Simulation summary

[MACE-MPA-0 (machine-learned potential)] CaMg2Zn3 (space group P4/mmm): bulk modulus = 40 GPa
[r2SCAN] Ag5BiF8 (space group C2/m): bulk modulus = 40 GPa
[HSE06+D3(BJ)] Sb2OSTe (space group C2/m): bulk modulus = 34 GPa
[SevenNet-0 (machine-learned potential)] Sr2Cd2In6O12Te (space group Fmm2): bulk modulus = 54 GPa